DFT results

non-crystalline Si3N4 with 4.3 surface NH2 and 4.3 surface NH per square nanometer, reaction [C2H3O2]* + Ru(dmbd)(CO)3 → [C2H3O2]Ru(dmbd)(CO)2* + CO (Ru(dmbd)(CO)3 = tricarbonyl(2,3-dimethylbutadiene)ruthenium) at a full inhibitor layer of acetic acid (bound by AcOH + NH2* → C2H3O2* + NH3; 4.3 per nm²), less one molecule per cell,, supercell area of 1.16 nm²
functional: r2SCAN+rVV10
remark: not checked against measurements; its edge-sharing tetrahedra may be unusually reactive; one patch of a glass that a learned potential made; the slab has a lower form
energy change of reaction from isolated reactants to adsorbed products: 0.66 eV
E(separated products) − E(separated reactants): 0.91 eV

polar orthorhombic (Pca21) ZrO2 with Yb on 6.25% of the cation sites and compensating vacancies on 1.56% of the O sites, stress-free, one quasi-random Zr30Yb2O63 cell, single domain, axis 1 the long one and 3 along the polarization as counted from fluorite
functional: r2SCAN
remark: not checked against measurements
piezoelectric coefficient e33: -1.25 C/m2
piezoelectric coefficient e31: -1.48 C/m2
piezoelectric coefficient e32: -1.71 C/m2
piezoelectric coefficient e15: -0.22 C/m2
piezoelectric coefficient e24: 0.71 C/m2